Calculated properties

At the r²SCAN level, CdBeTe2 (P-4m2) shows a bulk modulus of 49 GPa. According to r²SCAN, cubic Nd2Hf2O7 (Fd-3m, #227) has a formation energy of -3.8 eV per atom. At the LDA level, rhombohedral ScAlO3 (R-3, #148) shows a theoretical band gap of 4.5 eV. According to r²SCAN, tetragonal ThGe (I4_1md, #109) has a formation energy of -0.5 eV per atom. At the r²SCAN level, hexagonal Ta4AuC3 (P6_3/mmc, #194) shows a formation energy of -0.6 eV per atom. At the r²SCAN level, rhombohedral Ca3(AsO4)2 (R-3m, #166) shows a shear modulus of 20 GPa and a Young's modulus of 56 GPa. According to r²SCAN, a (10-10) slab of hexagonal CaAl2O4 has a surface energy of 1.6 J/m². At the r²SCAN level, hexagonal La4CuGaP2F2 (P6_3/mmc, #194) shows a bulk modulus of 77 GPa.